Simulation summary

short-circuited Pt(001)/PbTiO3(001)/Pt(001) capacitor with a tetragonal P4mm film, 17 cation planes thick, ending in TiO2, fcc Pt strained to fit the film, abrupt single-domain model, with Sn in place of all the outermost cations at its top interface, polarized toward the top interface
functional: LDA on r²SCAN+rVV10 geometries
remark: not checked against measurements; carriers spilled into the film in r2SCAN+rVV10, so barriers and fields reflect a pinned band edge, not the interface
ΔΦ_Bn (top interface, vs. stoichiometric interface): 1.97 eV

a shorted capacitor of polar (Pca21) Hf0.5Zr0.5O2 (001) between W(110) electrodes, 8 cation planes thick, ordered alloy, bcc W strained to fit the film, abrupt single-domain model, polarization counted from cubic fluorite, with W in place of all the outermost cations and 1 O added for each outermost cation at its top interface, polarized away from the top interface
functional: TASK on r²SCAN+rVV10 geometries
remark: not checked against measurements; the film became distorted at an interface
ΔΦ_Bn (top interface, vs. stoichiometric interface): 0.80 eV

a shorted capacitor of polar (Pca21) Hf0.5Zr0.5O2 (111) between Ru(0001) electrodes, 6 cation planes thick, ordered alloy, hcp Ru strained to fit the film, abrupt single-domain model, polarization counted from cubic fluorite, with 1/2 O added and 1/2 H added for each outermost cation at its top interface, polarized away from the top interface
functional: TASK on r²SCAN+rVV10 geometries
remark: not checked against measurements
ΔΦ_Bn (top interface, vs. stoichiometric interface): 0.58 eV